Simulation summary

clean (111) surface of copper, methoxo(methyl)bis(methylcyclopentadienyl)hafnium adsorbed on a full inhibitor layer of aniline (bound by aniline → C6H6N* + ½ H2; 5.4 per nm²), 1.48 nm² cell
functional: transition-state theory on r²SCAN+rVV10
remark: not checked against measurements; with estimated vibrations
base-10 logarithm of the rate constant for desorption of the intact molecule in s⁻¹ at 150 °C: 12.9